Gd$_2$Pt$_3$Si$_2$ in Pbam; PBE+U; formation enthalpy: -1.1 eV per atom
IrCuAl$_2$ in P4/mmm; PET-MAD-S 1.6 (machine-learned potential); formation enthalpy: -0.6 eV per atom
ordered Mg$_{0.25}$Cd$_{0.5}$Zn$_{0.25}$Te in Cm; DFT-LDA (remark: doubtful: it includes the strain energy of another functional's geometry); formation enthalpy: -0.4 eV per atom
Cd$_3$ZnPbSeTe$_4$ in C222; PET-OMat-S (machine-learned potential); formation enthalpy: -0.4 eV per atom
GeZr$_2$O$_6$ in C222; r²SCAN (remark: doubtful: it includes the strain energy of another functional's geometry); formation enthalpy: -2.9 eV per atom
ordered Zr$_{0.5}$Ti$_{0.5}$Si$_{0.5}$Ge$_{0.5}$ in Pmmm; GGA-PBE; formation enthalpy: -0.5 eV per atom
ordered In$_{0.5}$Ga$_{0.5}$Te, 2D form; PBE+D3; formation enthalpy: -0.3 eV per atom
InSbSeTe$_2$, 2D form; PET-OMAD-S (machine-learned potential); formation enthalpy: -0.2 eV per atom